Simulation summary

Formula & Case & Theory & Remark & Change in work function on coating [eV] \\
\hline
bare Ag(111) surface & ordered monolayer of the thiol C11H22S (R-SH → RS* + ½ H2, R = undec-10-enyl), surface density 4.63 molecules per nm², 1 in each cell & r²SCAN+rVV10 on rev-vdW-DF2 geometries & this kind of calculation missed its lab check; without the metal adatoms that real thiolates bind; such changes were mostly too negative & -0.12 \\
bare Cu(100) surface & ordered monolayer of the carboxylic acid C7HF5O2 (R-COOH → RCOO* + ½ H2, R = pentafluorophenyl), surface density 3.94 molecules per nm², 2 in each cell & r²SCAN+rVV10 on rev-vdW-DF2 geometries & this kind of calculation missed its lab check; such changes were mostly too negative & 0.51 \\